Simulation summary

tetragonal RbI (space group #87) | rev-vdW-DF2 | ΔE_f: -1.4 eV/atom; vs experiment: RbI (Fm-3m): formation enthalpy -328 kJ/mol, or -1.7 eV/atom (298 K)
orthorhombic Sr2BC2N2(CN) (space group #36) | r2SCAN | ΔE_f: -0.4 eV/atom
orthorhombic RaCdSiTe4 (space group #23) | HSE06+D3 | ΔE_f: -0.7 eV/atom
orthorhombic Fe2AlO4 (space group #74) | r2SCAN+U | ΔE_f: -2.2 eV/atom
orthorhombic La2MnN3 (space group #71) | HSE06 | ΔE_f: -1.1 eV/atom
triclinic Si4H9Cl5 (space group #1) | r2SCAN+D4 | ΔE_f: -0.5 eV/atom
rhombohedral Ti2Fe3Ge2 (space group #160) | PBE | ΔE_f: -0.4 eV/atom
tetragonal La5NiPb2 (space group #140) | r2SCAN | ΔE_f: -0.5 eV/atom
tetragonal ordered Cs0.2K0.8Cl (space group #139) | r2SCAN+rVV10 | ΔE_f: -2.3 eV/atom
Ta5Pt6Sn6 (space group Cm) | PBE | ΔE_f: -0.4 eV/atom
triclinic Mn2Fe3Ti3O12 (space group #1) | r2SCAN+U | ΔE_f: -2.5 eV/atom
rhombohedral GdPdAs (space group #160) | r2SCAN | ΔE_f: -1.2 eV/atom
hexagonal SmAgPb (space group #186) | r2SCAN | ΔE_f: -0.6 eV/atom
orthorhombic MnFeAl2 (space group #47) | r2SCAN | ΔE_f: -0.3 eV/atom
monoclinic Cs3PdSn3Bi (space group #11) | PBE | ΔE_f: -0.4 eV/atom
Cu3Fe3Ge2S10 (space group P1) | r2SCAN | ΔE_f: -0.4 eV/atom
tetragonal NaBiCu2F8 (space group #97) | r2SCAN | ΔE_f: -2.3 eV/atom
hexagonal CrN (space group #194), NSP calculation | PBE | ΔE_f: -0.3 eV/atom; vs experiment: CrN (Fm-3m): formation enthalpy -29.8 kcal/mol (298 K)
LaFeSiO5 (space group C2/c) | r2SCAN | ΔE_f: -2.9 eV/atom
tetragonal AcPt2Ge2 (space group #139) | r2SCAN | ΔE_f: -0.9 eV/atom
trigonal Hf8C7 (space group #164), NSP calculation | r2SCAN | ΔE_f: -1.0 eV/atom
Na2RuNbO6 (space group C2/m) | r2SCAN+rVV10 | ΔE_f: -2.1 eV/atom
monoclinic LiBeH3 (space group #15) | r2SCAN | ΔE_f: -0.3 eV/atom
cubic Cu6CoO8 (space group #225) | r2SCAN | ΔE_f: -0.8 eV/atom